| Formula | Space group | Method | Result |
|---|---|---|---|
| Sr8Sn2Ge | C2/m | r2SCAN | atomic volume 39.5 A^3/atom |
| Ga2SbS4 | P4/nnc | r2SCAN | Bader partial charge averaged over Ga sites 1.31 e; Bader partial charge averaged over Sb sites 0.93 e; Bader partial charge averaged over S sites -0.89 e |
| Sr3Pd3Zn | Cmcm | r2SCAN | Sr 4d partial density of states at the Fermi level per eV per Sr atom 0.45; Pd 4d partial density of states at the Fermi level per eV per Pd atom 0.14; Zn 3d partial density of states at the Fermi level per eV per Zn atom 0.008 |
| LaPdAgSn2 | P4/nmm | r2SCAN | Ag 4d electron count per atom (filled states) 9.8; occupied Ag 4d band center relative to the Fermi level -5.06 eV; Sn 5s electron count per atom (filled states) 1.4; occupied Sn 5s band center relative to the Fermi level -7.63 eV; Sn 5p electron count per atom (filled states) 2.9; occupied Sn 5p band center relative to the Fermi level -2.74 eV |